Calculated properties

According to HSE06 hybrid DFT, As_Ga near the HfO<sub>2</sub>/GaAs(110) interface (interface 2 (lower GaAs (110) vs HfO<sub>2</sub>), 4.9 Å into GaAs, site with 4 As bonds) (remark: one site in one model; this method missed its lab check) has an ε(+2/+1) − E<sub>VBM</sub>, GaAs of 0.26 eV, a thermodynamic transition level (+2/+1), energy below the conduction band edge of GaAs of 0.98 eV, a Fermi level above the amorphous HfO<sub>2</sub> VBM at which charge states +2 and +1 have equal formation energy of 3.43 eV, an E<sub>C</sub> − E<sub>t</sub> (+2/+1, a-HfO<sub>2</sub>) of 2.13 eV, an ε(+1/0) − E<sub>VBM</sub>, GaAs of 0.63 eV and a thermodynamic transition level (+1/0), energy below the conduction band edge of GaAs of 0.62 eV.

At the RPBE//r2SCAN+rVV10 level, the reaction Bi (adatom) + Si (top layer) → Bi (top layer) + Si (adatom) (an adatom's exchange into the top layer) on 2×1-reconstructed clean Si(001) surface at −1.5% biaxial in-plane strain (2.29 nm² supercell) (remark: not checked against measurements; a structure isn't fully relaxed; its electronic state is in doubt; may be too high, as neighbouring dimers tilt alike at a saddle) shows a forward activation energy of 1.38 eV and an activation energy of the reverse reaction of 1.29 eV.

At the ωB97M-V/SMD//B3LYP-D4 level, the first transition state in the aqueous cleavage of the Ge-Ge bond of Ge(OH)2-Ge on an edge of a ten-atom cage cut from germanium and capped with H, as on a (100) face (a cluster model of germanium) by HF2⁻ (3 further explicit waters, etchant at 1 mol/L, associative path; at this point: Ge-F forms and H transfer) shows a WBI of the Ge–Ge bond to the leaving group of 0.93, an IAO partial charge of the central Ge of 0.93 e, a leaving-germanium IAO charge of 0.03 e and a Wiberg bond index (WBI) for the incipient Ge–F bond of 0.10.

According to LAK with a full core hole on r2SCAN geometries, an O atom (neighbours Zn at 1.90 Å (which has 4 O), In at 2.07 Å (5 O), In at 2.11 Å (5 O); 2.89 Å from the defect) at an O vacancy (charge +2; the missing O was bonded to 3 In and 1 Zn; nearest metals Zn at 2.1 Å, In at 2.5 Å, In at 2.6 Å, In at 2.8 Å and Zn at 3.1 Å) in amorphous In-Ga-Zn oxide (In:Ga:Zn = 5:1:3) (remark: such values missed their lab check; a learned potential made the glass; includes a lasting rearrangement of the glass) has a ΔE<sub>onset</sub> (O K-edge XAS, relative to the same atom without the defect) of -0.62 eV and a defect-induced shift of the same atom's O K-edge absorption centroid of 0.15 eV.